Calculated properties

a-InGaO (In:Ga = 2:1), O atom (bonded to 2 In and 2 Ga; 2.64 Å from the defect) at an O vacancy (charge +2; the missing O was bonded to 3 In and 1 Ga; nearest metals Ga at 2.1 Å, In at 2.2 Å, In at 2.6 Å, In at 2.6 Å and Ga at 3.3 Å) by LAK on r2SCAN geometries (remark: such values missed their lab check; a learned potential made the glass) → C_Q (e²qQ/h) of ¹⁷O 1.93 MHz
cleavage by aqueous OH⁻ of the Si–N bond in the hydrogen-rich nitride or polysilazane cluster model SiH(NH₂)₂-NHSiH₃, with 3 extra explicit water molecules and 1 M etchant, via an associative route by r2SCAN-D4/SMD//B3LYP-D4 (remark: this method missed its lab check; the change with temperature is unreliable; ωB97M-V's Si-N barriers are far below those from measured etch rates) → log10 of the pseudo-first-order Eyring rate constant per bond in s⁻¹ at 80 °C and 1 mol/L etchant 3.7